Calculated properties

formula, symmetry, theory, E_f [eV atom⁻¹]
Pd4Pt4Bi, I4/mmm, r²SCAN, -0.1